{"formula": "Ba3BN3", "sg": "P4/mmm", "xc": "r2SCAN", "volume [Å³/atom]": 21.1}